1. KF(100) (Fm-3m) grown on Cu3NbS4(110) (P-43m), coincidence cell 2: r²SCAN+rVV10 with HSE06 band edges valence offset (film less substrate) -4.11 eV, conduction offset (film less substrate) 1.71 eV
2. AlRh on amorphous Al2O3: r²SCAN with HSE06 band edges (remark: a learned potential made the glass; doubtful) hole barrier 3.98 eV
3. TaS2(0001) (P63/mmc)/Sm(0001) (P63/mmc) interface: r²SCAN+rVV10 work of separation 3.08 J/m², shortest distance across 2.65 Å, contact potential 2.72 eV
4. ErPt2 [Fd-3m], (211) surface: r2SCAN work function 4.08 eV
5. junction between β-Ga2O3 and β-AlGaO3 grown on β-Ga2O3(001): a dielectric-dependent hybrid + SOC electron barrier from the first layer into the second 0.863 eV, calculated first layer's gap 5.04 eV, calculated second layer's gap 6.04 eV
6. Ga8As7N [F-43m]: r²SCAN+rVV10 work of adhesion to Zn(0001) by r2SCAN+rVV10 1.01 J/m²
7. Mn5Si3-type pentatitanium trisilicide, partner: Cu(111): r2SCAN work of adhesion to Cu(111) by r2SCAN 2.60 J/m², wetting ratio with Cu(111) by r2SCAN 0.83
8. MgF2(100) (P42/mnm)/AlAs(100) (F-43m) interface: r²SCAN+rVV10 work of separation 0.873 J/m², shortest distance across 1.75 Å, interface dipole -1.12 eV
9. ZrAl3 [P63/mmc]: r2SCAN energy given off on taking up solid Mg 0.00 eV per Mg atom, mass that the first step takes up as Mg 0.0 %
10. P42/mnm MgF2(101) on Pmn21 Te2SO7(110), fit 2: r²SCAN+rVV10 work of separation 0.620 J/m², shortest distance across 1.99 Å, interface dipole -0.0982 eV
11. ZnPdF6(01-12) (R-3) grown on ZnSnF6(01-12) (R-3): r²SCAN+rVV10 with HSE06 band edges valence offset (film less substrate) 0.968 eV, conduction offset (film less substrate) -1.46 eV
12. Ti4Co2O [Fd-3m], compare: mixture: BEEF-vdW against the same mixture relaxed again energy in BEEF-vdW above the mixture of its competing phases -26 meV per atom
13. Pm-3m KMgF3(100) on I4/mmm K2HgO2(001): r²SCAN+rVV10 work of separation 1.34 J/m², shortest distance across 2.12 Å, interface dipole 2.99 eV
14. ZrGe2/CdSe(0001) contact: r²SCAN with HSE06 band edges (remark: this method failed a lab check: a barrier's change between two contacts on one III–V crystal; this method failed a lab check: a barrier's change between two nitrides or other such compounds on Si or Ge) electron barrier -0.624 eV, hole barrier 2.04 eV
15. ZnRh2O4(111) (Fd-3m)/Ba3MgNb2O9(0001) (P-3m1) interface: r²SCAN+rVV10 work of separation 2.81 J/m², shortest distance across 1.96 Å, interface dipole 1.85 eV
16. Co2MnSi(110) (Fm-3m)/CaS(100) (Fm-3m): r²SCAN+rVV10 with HSE06 band edges (remark: this method failed a lab check: a barrier's change between two metals on one substrate) electron barrier 0.583 eV, hole barrier 2.81 eV